Simulation summary

## gas-phase protolysis NiCp2 + HI → NiCpI + CpH
transition-state theory with Eckart tunneling on r2SCAN-D4//ωB97X-D3(BJ) results
remark: the same calculation in ωB97M-V missed its lab check on rates
log10 of the rate constant in cm³ molecule⁻¹ s⁻¹ (100 °C, high-pressure limit): -20.5
log10 of the rate constant in cm³ molecule⁻¹ s⁻¹ (200 °C, high-pressure limit): -18.9
log10 of the rate constant in cm³ molecule⁻¹ s⁻¹ (300 °C, high-pressure limit): -17.7
log10 of the rate constant in cm³ molecule⁻¹ s⁻¹ (400 °C, high-pressure limit): -16.9

## YAu2 (#139), structure optimized with r2SCAN
LAK results
mean Fermi velocity: 7.76 ×10⁵ m/s